{"formula": "bare Al(111) substrate", "case": "ordered monolayer of the alcohol C12H26O (R-OH → RO* + ½ H2, R = dodecyl), 3.63 molecules per nm², 1 per cell", "xc": "r2SCAN+rVV10 on rev-vdW-DF2 geometries", "remark": "this kind of calculation missed its lab check; such changes were mostly too negative; a thicker slab binds a little more weakly", "work function change upon coating [eV]": -1.46}
{"formula": "uncoated AlN(10-10) substrate", "case": "ordered monolayer of the phosphonic acid C12H11O3P (R-PO(OH)2 → RPO3H* + H*, R = biphenyl-4-yl, H* on a surface anion), 4.32 molecules per nm², 2 per cell", "xc": "rev-vdW-DF2", "remark": "this kind of calculation missed its lab check; such changes were mostly too negative; protons moved, so the layer isn't quite the equation's product; the molecules pull a cation off the surface, and may etch it", "ΔΦ (vacuum level shift, no band bending) [eV]": -1.46}
{"formula": "bare Ni(111) substrate", "case": "ordered monolayer of the phosphonic acid C11H23O3P (R-PO(OH)2 → RPO3H* + ½ H2, R = undec-10-enyl), 3.21 molecules per nm², 1 per cell", "xc": "rev-vdW-DF2", "remark": "this kind of calculation missed its lab check; such changes were mostly too negative", "work function change upon coating [eV]": -0.80}
{"formula": "Si(110) with every atop Si site capped by one H atom", "case": "ordered monolayer of the alkyne C8H6 (Si-H* + R-C≡CH → Si-CH=CHR*, R = phenyl), 4.79 molecules per nm², 2 per cell", "xc": "optB88-vdW on rev-vdW-DF2 geometries", "remark": "this kind of calculation missed its lab check; such changes were mostly too negative", "ΔΦ (vacuum level shift, no band bending) [eV]": -0.96}
{"formula": "bare Cu(100) substrate", "case": "ordered monolayer of the alkyne C8H6 (R-C≡CH → RCC* + ½ H2, R = phenyl), 4.51 molecules per nm², 2 per cell", "xc": "BEEF-vdW on rev-vdW-DF2 geometries", "remark": "this kind of calculation missed its lab check; such changes were mostly too negative", "work function change upon coating [eV]": -1.44}
{"formula": "clean (001) surface of monoclinic HfO2", "case": "ordered monolayer of the thiol C7H8S (R-SH → RS* + H*, R = benzyl, H* on a surface anion), 3.79 molecules per nm², 2 per cell", "xc": "BEEF-vdW on rev-vdW-DF2 geometries", "remark": "this kind of calculation missed its lab check; such changes were mostly too negative; the surface may rebuild to a lower form", "ΔΦ (vacuum level shift, no band bending) [eV]": -1.16}
{"formula": "clean (001) surface of monoclinic ZrO2", "case": "ordered monolayer of the amine C12H27N (R-NH2 → RNH2*, R = dodecyl), 2.48 molecules per nm², 2 per cell", "xc": "rev-vdW-DF2", "remark": "this kind of calculation missed its lab check; such changes were mostly too negative; the surface may rebuild to a lower form; includes a rearrangement of the surface", "ΔΦ (vacuum level shift, no band bending) [eV]": -1.46}
{"formula": "bare WC(0001), ending in W", "case": "ordered monolayer of the thiol C18H38S (R-SH → RS* + ½ H2, R = octadecyl), 3.9 molecules per nm², 2 per cell", "xc": "BEEF-vdW on rev-vdW-DF2 geometries", "remark": "this kind of calculation missed its lab check; such changes were mostly too negative", "work function change upon coating [eV]": -2.12}
{"formula": "bare Au(111)", "case": "ordered monolayer of the alkyne C14H26 (R-C≡CH → RCC* + ½ H2, R = dodecyl), 3.92 molecules per nm², 2 per cell", "xc": "rev-vdW-DF2", "remark": "this kind of calculation missed its lab check; such changes were mostly too negative; without the herringbone reconstruction", "work function change upon coating [eV]": -1.93}
{"formula": "adsorbate-free anatase TiO2(101)", "case": "ordered monolayer of the phosphonic acid C11H26NO3P (R-PO(OH)2 → RPO3H* + H*, R = 11-aminoundecyl, H* on a surface anion), 5.17 molecules per nm², 2 per cell", "xc": "BEEF-vdW on rev-vdW-DF2 geometries", "remark": "this kind of calculation missed its lab check; such changes were mostly too negative; protons moved, so the layer isn't quite the equation's product", "ΔΦ (vacuum level shift, no band bending) [eV]": -1.76}
{"formula": "bare Re(0001) substrate", "case": "ordered monolayer of the thiol C12H26S (R-SH → RS* + ½ H2, R = dodecyl), 4.36 molecules per nm², 2 per cell", "xc": "optB88-vdW on rev-vdW-DF2 geometries", "remark": "this kind of calculation missed its lab check; such changes were mostly too negative; noisy by about 0.05 eV", "work function change upon coating [eV]": -1.61}
{"formula": "bare W(110) substrate", "case": "ordered monolayer of the phosphonic acid C6H2F5O3P (R-PO(OH)2 → RPO3H* + ½ H2, R = pentafluorophenyl), 3.54 molecules per nm², 2 per cell", "xc": "r2SCAN+rVV10 on rev-vdW-DF2 geometries", "remark": "this kind of calculation missed its lab check; such changes were mostly too negative", "work function change upon coating [eV]": -1.40}
{"formula": "uncoated MgO(100) substrate", "case": "ordered monolayer of the carboxylic acid C13H26O2 (R-COOH → RCOO* + H*, R = dodecyl, H* on a surface anion), 3.25 molecules per nm², 2 per cell", "xc": "rev-vdW-DF2", "remark": "this kind of calculation missed its lab check; such changes were mostly too negative", "ΔΦ (vacuum level shift, no band bending) [eV]": 0.77}
{"formula": "uncoated RuAl(110) substrate", "case": "ordered monolayer of the thiol C12H10S (R-SH → RS* + ½ H2, R = biphenyl-4-yl), 3.19 molecules per nm², 2 per cell", "xc": "r2SCAN+rVV10 on rev-vdW-DF2 geometries", "remark": "this kind of calculation missed its lab check; r2SCAN+rVV10's magnetism here may be an artefact; such changes were mostly too negative; a ring has leant over, and binds through its carbons", "work function change upon coating [eV]": -1.17}
{"formula": "unpassivated (0001) face of hexagonal La2O3", "case": "ordered monolayer of C6H6O (R-OH → RO* + H*, R = phenyl, H* on a surface anion), 3.74 molecules per nm², 2 per cell", "xc": "r2SCAN+rVV10 on rev-vdW-DF2 geometries", "remark": "this kind of calculation missed its lab check; such changes were mostly too negative; includes a rearrangement of the surface", "ΔΦ (vacuum level shift, no band bending) [eV]": -0.66}
{"formula": "bare tetragonal SrTiO3(001), TiO2-ended", "case": "ordered monolayer of the sulfonic acid C18H38O3S (R-SO3H → RSO3* + H*, R = octadecyl, H* on a surface anion), 2.2 molecules per nm², 2 per cell", "xc": "optB88-vdW on rev-vdW-DF2 geometries", "remark": "this kind of calculation missed its lab check; such changes were mostly too negative", "ΔΦ (vacuum level shift, no band bending) [eV]": -0.12}